Simulation summary

| Compound | Symmetry | Case | Theory | Remark | Result | measured |
|---|---|---|---|---|---|---|
| Ga₂PdY₃Mg₃ | P31m, trigonal | substitutional La impurity at the Y site (La_Y), 1 of 9 replaced | OFR2 | - | DOS within ~0.4 eV of E_F 0.722 states/eV per atom | - |
| MgF2 | Pbcn | (010) surface, 11.1 Å film | LDA | - | theoretical minimum direct band gap 6.393 eV | bulk MgF2 (P42/mnm): band gap = 12.0 eV |
| Zn₃Cd₂MgSe₆ | Cm, monoclinic | neutral interstitial O (Oᵢ), 36-atom cell, μ_i = μ_i(pure element) | r²SCAN | - | defect formation energy -0.27 eV | - |
| SnZrHf₂S₈ | C2/m, monoclinic | atomically thin sheet, 2-layer stack | PET-MAD-S 1.6+D3(BJ) (machine-learned potential) | - | cleavage energy 0.34 J m-2 | - |
| Sr₂SiO₄ (001) | Fddd, orthorhombic | 6.4 Å thick layer | mTASK | - | ionization potential 5.66 eV | - |
| Al₃Nb₂Hf₄C₃ | C2/c, monoclinic | neutral C-on-Al antisite defect (C_Al) (site 1 of 2), 24-atom cell, μ_i = μ_i(pure element) | OFR2 | doubtful: it includes the strain energy of another functional's geometry | defect formation energy 3.14 eV | - |
| TiHfU₂Cs₂Te₁₀ | P2/m, monoclinic | - | HSE | - | DOS within ~0.4 eV of E_F 0.232 states/eV per atom; near-E_F spin polarization 13.93 %; maximum local spin moment 1.998 μ_B | - |
| Sc4Rh2PtGa | R-3m | - | r²SCAN | - | DOS within ~0.4 eV of E_F 0.504 states/eV per atom | - |
| delafossite CuGaO2 | R-3m | Nb substituting for Ga, 14.3% Nb | GGA-PBEsol | doubtful | net spin magnetisation per cell 1.926 μ_B | - |
| Zn₂SeTe | I4̄2m, tetragonal | - | PET-OMAD-S (machine-learned potential) | - | heat of formation -0.52 eV per atom | - |
| Sn₃CoIr₂Sc₃ | P6̄2m, hexagonal | neutral Sn vacancy (V_Sn), 27-atom cell, μ_i = μ_i(pure element) | r²SCAN | - | defect formation energy 2.77 eV | - |
| Zn₂PbCs₂S₄ (010) | C2/m, monoclinic | 6.1 Å thick layer | HSE03+SOC | doubtful: it includes the strain energy of another functional's geometry | surface energy 0.36 J m-2 | - |
| Al₉CuAgTi | P4mm, tetragonal | neutral Ag-on-Al antisite defect (Ag_Al) (next to 8 Al and 4 Ti), 24 atoms per supercell | LDA | - | DOS within ~0.4 eV of E_F 0.446 states/eV per atom | - |
| Cu₅PdY₆ | Cmmm, orthorhombic | substitutional Pt impurity at the Cu site (Pt_Cu) (site 2 of 3), 1 of 15 replaced | r²SCAN | - | DOS within ~0.4 eV of E_F 0.620 states/eV per atom | - |
| Zn₄HgSeTe₄ | R3m, rhombohedral | substitutional Sb impurity at the Hg site (Sb_Hg), 1 of 4 replaced | r²SCAN | - | cell length a 4.297 Å; c 54.52 Å; doped-site bond distance d_avg, averaged over the 4 nearest neighbours 2.985 Å; ΔV_atom/V_atom 1.380 % | - |
| SnInLa₁₄ | P4/mmm, tetragonal | - | TM | - | DOS within ~0.4 eV of E_F 1.368 states/eV per atom | - |